We ran WC on W$_2$Mo$_5$ in C2/m and found that its mean density of states in a window of roughly ±0.2 eV centred on E$_F$ is 0.572 states/eV per atom. When CuSn in P6/mmm (+2.4% biaxial strain in the (0001) plane) is calculated with LDA, the mean density of states in a window of roughly ±0.2 eV centred on E$_F$ is 0.374 states/eV per atom, the E$_{strain}$ is 7.775 meV/atom and the mean in-plane stress (negative in compression) is 2.582 GPa. When GaAlN$_2$ in P4/mmm is calculated with PBEsol, the VRH shear modulus G is 182.7 GPa, the VRH Young's modulus is 440.1 GPa, the elastic tensor component C$_{11}$ is 543.8 GPa, the elastic tensor component C$_{12}$ is 27.28 GPa and the elastic tensor component C$_{13}$ is 174.2 GPa. When 6H-SiC in P63mc (started as P63mc (form 2)) is calculated with PBE+D3(BJ), the ΔE relative to P63mc (form 1) is -0.06 meV/atom. When Sc$_4$Co$_7$Ge$_6$ in Im$\bar{3}$m is calculated with LDA, the calculated electronic band gap is 0.0 eV. We ran r2SCAN on W3NbGeSi7 in Cm and found that its mean density of states in a window of roughly ±0.4 eV centred on E$_F$ is 0.208 states/eV per atom. We ran PET-MAD-S 1.6+D3(BJ) (machine-learned potential) on CaZnAsI in P3m1 and found that its minimum optical phonon frequency ω$_{min}$ at the Γ point (imaginary modes negative) is -35.71 cm⁻¹. When TiMo3Se3Te5 in P3m1 (-1.5% biaxial strain in the (0001) plane) is calculated with rev-vdW-DF2, the length of lattice vector a is 3.435 Å, the lattice constant c is 27.31 Å, the ρ is 7.202 g/cm^3, the mean NN distance is 2.637 Å, the shortest Mo–X distance (X in the first shell) is 2.555 Å and the maximum first-shell Mo–neighbour separation r$_{max}$ is 2.727 Å.